Computed values

When Cu6Hf2TaAs6 (P-31m) (+3% biaxial strain in the (11-20) plane, other dimensions held) is calculated with r2SCAN, the mean distance to the nearest neighbour is 2.503 Å, the shortest distance from As to its first shell of neighbours is 2.441 Å and the longest distance from As to its first shell of neighbours is 2.792 Å.

When C₅H₁₃N₃O₃ (#2) (-1% biaxial strain in the (001) plane) is calculated with rev-vdW-DF2 (remark: doubtful), the mean electron mass is 6.36 electron masses.

When BaCaY₄O₈ (#216) is calculated with HSE06, the volume is 16.6 Å³ per atom.

We ran r2SCAN on V₂Co₃Ni₃ (#47) (remark: doubtful) and found that its density is 8.633 g/cm³, its mean distance to the nearest neighbour is 2.475 Å, its lattice constant a is 3.517 Å, its lattice constant b is 3.568 Å, its lattice constant c is 6.972 Å and its mean distance from the Co site to its 12 nearest neighbours is 2.491 Å.

When Sn₃HfO₈ (#21) is calculated with SG4, the volume is 13.8 Å³ per atom.

When KCaNb2O6 (Cmmm) (+4.5% shear strain between [010] and [001]) is calculated with PBEsol, the density of states within about 0.2 eV of the Fermi level is 0.176 states/eV per atom, the energy relative to the unstrained cell is 5.941 meV/atom and the shear stress is 3.442 GPa.

We ran rSCAN on RbY₂TlSe₄ (#187) and found that its hole mass (harmonic mean over directions) is 0.735 m_e.

When LaClAt₂ (#160) (+2% biaxial strain in the (0001) plane) is calculated with rev-vdW-DF2, the hole mass (harmonic mean over directions) is 0.481 m_e, the energy relative to the unstrained cell is 6.791 meV/atom and the mean in-plane stress, positive in tension is 1.398 GPa.

When CaLa₃Te₄ (#65) is calculated with PET-MAD-S 1.6 (machine-learned potential), the bulk modulus is 50 GPa.

When LuMn₂Sn₂ (#139) is calculated with PET-OMat-S (machine-learned potential) (remark: not the ground state), the shear modulus (Hill average) is 22.54 GPa, the Young's modulus (Hill average) is 60.31 GPa and the Poisson's ratio (Hill average) is 0.338.

When Nb₂SiC (#194) is calculated with SevenNet-l3i5 (machine-learned potential), the elastic constant C44 is 128.2 GPa, the Poisson's ratio (Hill average) is 0.287, the longitudinal speed of sound in a polycrystal is 6.652 km/s, the transverse speed of sound in a polycrystal is 3.635 km/s and the elastic Debye temperature is 498.7 K.

We ran WC on Mg2HgSnSe4 (Pmm2) and found that its density of states within about 0.2 eV of the Fermi level is 0.157 states/eV per atom.

We ran r2SCAN on Cu₂CdGeTe₄ (#82) (-4.5% biaxial strain in the (001) plane, other dimensions held) and found that its mean distance to the nearest neighbour is 2.533 Å, its shortest distance from Te to its first shell of neighbours is 2.489 Å and its longest distance from Te to its first shell of neighbours is 2.728 Å.

We ran r2SCAN+rVV10 on CuTi₂Te₄ (#12) and found that its volume is 23.8 Å³ per atom.

When Hf₂Ti₃CN₄ (#107) (-3% biaxial strain in the (110) plane) is calculated with PBEsol, the calculated band gap is 0.00 eV.

When WTiS2Se2 (P3m1) is calculated with PBEsol+DMFT, the largest lasting moment of a d shell in the paramagnet is 0.062 μB, the largest instantaneous moment of a d shell is 1.484 μB and the mass enhancement of the quasiparticles is 1.079.

When Hg2PbSiP4 (I-4) is calculated with PET-OMAD-S+D3(BJ) (machine-learned potential), the shear modulus (Hill average) is 28.27 GPa, the Young's modulus (Hill average) is 75.26 GPa, the elastic constant C11 is 98.58 GPa, the elastic constant C12 is 61.24 GPa, the elastic constant C13 is 63.13 GPa and the elastic constant C33 is 95.23 GPa.

We ran mTASK on SrRuTeO₆ (#149) (-1.5% biaxial strain in the (0001) plane) and found that its largest spin moment on one atom is 1.605 μB.

When Tl₂MnSiS₄ (#121) (on the lattice of Tl2MnSiSe4) is calculated with r2SCAN, the largest spin moment on one atom is 4.457 μB.

We ran PET-OMat-S (machine-learned potential) on Pt₂NiAg₃ (#12) and found that its shear modulus (Hill average) is 50.30 GPa, its Young's modulus (Hill average) is 135.8 GPa, its Poisson's ratio (Hill average) is 0.349, its longitudinal speed of sound in a polycrystal is 3.990 km/s, its transverse speed of sound in a polycrystal is 1.919 km/s and its elastic Debye temperature is 256.8 K.

When SnPb₂Si₁₃ (#111) (-1.2% biaxial strain in the (001) plane) is calculated with SG4, the volume is 22.2 Å³ per atom.

When Nb2Co2GaBi (I-42d) is calculated with LDA (remark: doubtful), the mean electron mass is 0.25 electron masses.

We ran HSE06 on Ni₂In₅ (#12) and found that its energy of formation is 0.03 eV per atom.

We ran PBEsol on Sc₃GaAl₄N₈ (#8) (remark: doubtful) and found that its hole mass (harmonic mean over directions) is 3.742 m_e.